Simulation summary

[DFT (PBEsol)] Ba2Co2OSe2F2 (I4/mmm, no. 139): second-order elastic constant C13 = 49.76 GPa, second-order elastic constant C33 = 81.18 GPa, second-order elastic constant C44 = 39.43 GPa, maximum spin magnetic moment on a single atom = 2.263 Bohr magnetons, VRH Poisson's ratio = 0.296, polycrystalline P-wave velocity = 4.354 km s⁻¹
[DFT (r2SCAN)] CdZn2S3 (cadmium zinc sulfide) (Imm2, no. 44): mean atomic volume = 21.3 Å³ per atom
[DFT (LDA)] Bi3AlTe6 (bismuth aluminum telluride) (R3m, no. 160) (remark: without LO-TO splitting): highest-frequency Γ mode without LO–TO splitting = 260 cm⁻¹
[DFT (PBEsol)] LiCaAs (lithium calcium arsenide) (P63/mmc, no. 194) (remark: without LO-TO splitting): highest-frequency Γ mode without LO–TO splitting = 438 cm⁻¹
[DFT (r2SCAN)] CdBi4Sb4Se (R3m, no. 160): mean atomic volume = 41.4 Å³ per atom
[DFT (PBEsol)] Mn4RhAu3 (I4/mmm) (remark: not the ground state): lowest zone-centre optic mode frequency (negative when imaginary) = -37.62 cm⁻¹
[hybrid DFT (HSE06)] BaCuInSi2 (barium copper indium silicide) (I-4m2, no. 119), lattice fixed to that of BaCuAlSi2 (remark: without LO-TO splitting): highest-frequency Γ mode without LO–TO splitting = 449 cm⁻¹
[DFT (PBEsol)] SrLa2Se2F4 (I4/mmm, no. 139): hole effective mass mh* harmonically averaged over directions = 0.529 m₀, arithmetic mean of the Voigt and Reuss shear moduli = 43.47 GPa, Young's modulus (Voigt–Reuss–Hill average) = 111.5 GPa, second-order elastic constant C11 = 144.3 GPa, second-order elastic constant C12 = 56.70 GPa
[hybrid DFT (HSE06)] AgAlB4 (silver aluminum boride) (P6/mmm, no. 191): DOS within ~0.2 eV of EF = 0.112 states/eV per atom
[DFT (r2SCAN)] YAgSeS (P3m1, no. 156) (remark: without LO-TO splitting): highest-frequency Γ mode without LO–TO splitting = 326 cm⁻¹
[HSE06+D3] GaBrCl2 (P1, no. 1) (remark: without LO-TO splitting): highest-frequency Γ mode without LO–TO splitting = 301 cm⁻¹
[DFT (PBEsol)] Cs2KInI4 (cesium potassium indium iodide) (P2/m, no. 10): heat of formation = -1.38 eV/atom
[hybrid DFT (HSE06)] KCaI2Br (P1, no. 1), biaxially strained by +2% in the (001) plane: calculated band-gap energy = 4.97 eV
[HSE06+D3(BJ)] TiV2SnS8 (titanium vanadium tin sulfide) (P2/m, no. 10): calculated band-gap energy = 0.00 eV
[PET-OMAD-S+D3(BJ) (machine-learned potential)] Al2Te5 (aluminum telluride) (Cmc21, no. 36): lowest zone-centre optic mode frequency (negative when imaginary) = 26.63 cm⁻¹
[DFT (PBEsol)] V3Zn intermetallic (Cmmm, no. 65): lowest zone-centre optic mode frequency (negative when imaginary) = 88.32 cm⁻¹, dimensionless electron–phonon coupling λel-ph = 0.583, mean free path of electrons at 300 K = 3.558 nm
[hybrid DFT (HSE06)] Sr3CaSn2O8 (strontium calcium tin oxide) (Pm, no. 6): heat of formation = -2.43 eV/atom
[hybrid DFT (HSE06)] Mg2Zn2S3Te (Amm2, no. 38): lowest zone-centre optic mode frequency (negative when imaginary) = 54.00 cm⁻¹
[DFT (PBEsol)] β-Be3N2: static dielectric constant = 18.9
[HSE12] LaCuTe (lanthanum copper telluride) (P-6m2, no. 187) (remark: without LO-TO splitting): highest-frequency Γ mode without LO–TO splitting = 197 cm⁻¹
[DFT (PBEsol)] HfZrPd2 intermetallic (Pmmm, no. 47), lattice fixed to that of HfZrAu2: DOS within ~0.2 eV of EF = 1.007 states/eV per atom, average Fermi velocity = 4.280 10⁵ m/s, directionally averaged resistivity–mean free path product = 7.525 10⁻¹⁶ Ω m²
[DFT (r2SCAN)] MgTiIrIn intermetallic (F-43m, no. 216): mean atomic volume = 16.6 Å³ per atom
[DFT (r2SCAN)] W2TiAl (P42/mmc): bulk resistivity at room temperature = 78.8 uOhm cm
[hybrid DFT (HSE06)] Fr2NaTlF6 (Fm-3m) (remark: without LO-TO splitting): highest-frequency Γ mode without LO–TO splitting = 446 cm⁻¹
[SOGGA] AuScTe2 (gold scandium telluride) (I-42d, no. 122): hole effective mass mh* harmonically averaged over directions = 1.048 m₀
[DFT (r2SCAN)] AlGaPSb (Cc, no. 9): heat of formation = -0.40 eV/atom
[hybrid DFT (HSE06)] Ti5Sn intermetallic (Cmmm, no. 65): heat of formation = -0.20 eV/atom
[DFT (r2SCAN)] V3Ta5 intermetallic (P4/mmm, no. 123): calculated band-gap energy = 0.00 eV
[DFT (PBEsol)] BaSrLa2F10 (barium strontium lanthanum fluoride) (C2, no. 5): heat of formation = -4.03 eV/atom
[r²SCAN+D3(BJ)] RaP2O6 (P-31m, no. 162), lattice fixed to that of RaAs2O6 (remark: without LO-TO splitting): highest-frequency Γ mode without LO–TO splitting = 817 cm⁻¹
[HSE06+BSE] zircon-type LuVO4 (I41/amd) (remark: doubtful): Eb (lowest direct exciton) = 1.060 eV, n at 589 nm including e–h interaction = 2.173
[RS-DDH] Rb2TaSCl5 (I4mm): calculated band-gap energy = 4.83 eV